La2SiTe (No. 166) by r2SCAN+rVV10 -> Vzz(La) 0.26 ×10²¹ V/m², quadrupole asymmetry parameter for lanthanum 0.00, absolute value of the nuclear quadrupole coupling constant of lanthanum 1.31 MHz, highest La NQR frequency 0.282 MHz, Vzz(Si) 0.32 ×10²¹ V/m², quadrupole asymmetry parameter for silicon 0.00
Hf2Pt2CuZn (Ibam) by DFT-r2SCAN -> interband contribution to ε2 at 3 eV 15, interband contribution to ε2 at 5 eV 9.9
BaNiIrO6 (No. 149) by r2SCAN+U -> ab-plane hole mass 22 m_0, hole effective mass along the c axis 11 m_0
Sb4O6I (No. 12) by r2SCAN+rVV10 (remark: elastically unstable) -> elastic tensor component C46 2.9 GPa
EuCuBi (P63/mmc) by r2SCAN+rVV10 (remark: metallic, and in good metals electrons carry most of the heat) -> bulk/shear modulus ratio 1.54, vl 3.22 km s⁻¹, S-wave velocity VS 1.90 km s⁻¹, Debye velocity 2.11 km s⁻¹, ΘD 213 K, minimum phonon thermal conductivity 0.45 W m-1 K-1
CaMgPdAg (No. 216) by DFT-r2SCAN -> ΔEf -0.4 eV/atom
GeNb4Te4 (Pbam) by r2SCAN+rVV10 -> volume 27 Å^3/atom
MnFe5Al6 (No. 65) by DFT-r2SCAN -> elastic tensor component C11 172 GPa, elastic tensor component C12 140 GPa, elastic tensor component C13 96.9 GPa, elastic tensor component C22 179 GPa, elastic tensor component C23 94.3 GPa, elastic tensor component C33 187 GPa
Ac2NpPuN6 (No. 14) by DFT-r2SCAN -> hull distance 2 meV per atom, E_coh per atom 5.76 eV/atom, calculated density 10.82 g cm⁻³, formation enthalpy with spin-orbit coupling -1.475 eV/atom
YCoB (P4/nmm) by r2SCAN+rVV10 -> lightness (L*) 74, color coordinate a* -1, CIELAB b* 3, C* value in CIELAB color space 3
Li2NbF6 (No. 162) by DFT-r2SCAN -> absolute value of the nuclear quadrupole coupling constant of niobium 110 MHz, highest Nb NQR frequency 18.3 MHz, Vzz(F) 6.57 ×10²¹ V/m², quadrupole asymmetry parameter for fluorine 0.35
SrCa8Sb6 (R-3) by r2SCAN+rVV10 -> in-plane electron effective mass m*ab 0.70 m_0, electron effective mass along the c axis 0.81 m_0
GaPuO3 (No. 62) by r2SCAN+U -> volume 12 Å^3/atom
Ca3Y3N5 (No. 2) by DFT-r2SCAN -> hull distance 91 meV per atom, E_coh per atom 5.28 eV/atom, calculated density 4.08 g cm⁻³
Sc2O2IBr (No. 12) by r2SCAN+rVV10 shifted to the HSE06 gap -> threshold energy for direct absorption of 1 per micrometer 4.42 eV, calculated absorption onset relative to the band gap 0.68 eV, threshold energy for direct absorption of 10 per micrometer 4.77 eV, direct optical absorption coefficient α at λ = 589 nm 0.00 per μm, ideal solar conversion efficiency of a 0.5 micron thick PV cell without phonon-assisted absorption 0.0 %
V2WCr6 (No. 148) by DFT-r2SCAN -> V 3d PDOS at EF (states/eV/V atom) 1.06, W 5d PDOS at EF (states/eV/W atom) 0.52, Cr 3d PDOS at EF (states/eV/Cr atom) 0.49
Y6PtAs2S3 (C2/m) by DFT-r2SCAN (remark: metallic, and in good metals electrons carry most of the heat) -> bulk/shear modulus ratio 1.73, vl 5.04 km s⁻¹, S-wave velocity VS 2.88 km s⁻¹, Debye velocity 3.20 km s⁻¹, ΘD 335 K, minimum phonon thermal conductivity 0.74 W m-1 K-1
VRhAl2 (No. 123) by DFT-r2SCAN -> distance between the nearest rhodium and aluminum atoms 2.56 Å, distance between the nearest vanadium and aluminum atoms 2.72 Å
VNi3Pt (Cm) by DFT-r2SCAN -> average net Bader charge per V atom 1.25 e, average net Bader charge per Ni atom -0.09 e, average net Bader charge per Pt atom -0.97 e
Rb2NaUSe4 (No. 10) by r2SCAN+rVV10 -> Rb 4p orbital occupancy per atom 6.0, Rb 4p-band center vs. VBM (occupied states) -10.63 eV, U 6d orbital occupancy per atom 2.6, U 5f orbital occupancy per atom 2.8, U 5f-band center vs. VBM (occupied states) -0.67 eV, Se 4p orbital occupancy per atom 4.7
CePtIn4 (No. 63) by DFT-r2SCAN -> mean Bader atomic volume of cerium 23.5 Å^3, mean Bader atomic volume of platinum 25.2 Å^3, mean Bader atomic volume of indium 23.5 Å^3
MoSe6ICl6 (No. 2) by r2SCAN+U+rVV10 -> ΔEf -0.5 eV/atom
Th6BCl15 (No. 229) by r2SCAN+rVV10 -> average net Bader charge per Th atom 2.16 e, average net Bader charge per B atom -2.32 e, average net Bader charge per Cl atom -0.71 e
Ti4Mn3Co (No. 47) by DFT-r2SCAN -> average net Bader charge per Ti atom 1.14 e, average net Bader charge per Mn atom -1.06 e, average net Bader charge per Co atom -1.39 e
SrFeF5 (No. 71) by r2SCAN+U -> density-of-states mass of conduction electrons 38 m_0, effective DOS Nc (T = 300 K) 5.8e+21 cm^-3, energy distance to the next-lowest conduction band with the same spin orientation 0.11 eV, effective mass of holes 2.4 m_0, density of states effective mass of holes 10 m_0, effective valence band density of states (300 K) 8.3e+20 cm^-3
K6OS2 (No. 14) by r2SCAN+rVV10 -> ΔEf -1.2 eV/atom
NbFeSi (No. 63) by DFT-r2SCAN -> mean Bader atomic volume of niobium 14.4 Å^3, mean Bader atomic volume of iron 12.2 Å^3, mean Bader atomic volume of silicon 15.2 Å^3
C9H19NO7 (P1) by r2SCAN+rVV10 -> elastic tensor component C44 8.6 GPa, elastic tensor component C55 8.9 GPa, elastic tensor component C66 10.8 GPa, elastic tensor component C14 -2.4 GPa, elastic tensor component C15 -3.2 GPa, elastic tensor component C16 2.3 GPa
CaI2·6H2O (No. 150) by r2SCAN+rVV10 -> effective mass of electrons 0.39 m_0
Ta2VPt (No. 131) by DFT-r2SCAN -> net magnetic moment μ 0.0 μB per atom
SrCa3GeSi3 (Pmm2) by DFT-r2SCAN -> interband contribution to ε2 at 3 eV 12, interband contribution to ε2 at 5 eV 7.0
Li3AlN2 (Ia-3) by DFT-r2SCAN -> bulk/shear modulus ratio 1.02, vl 10.4 km s⁻¹, S-wave velocity VS 6.76 km s⁻¹, Debye velocity 7.41 km s⁻¹, ΘD 1071 K, minimum phonon thermal conductivity 3.1 W m-1 K-1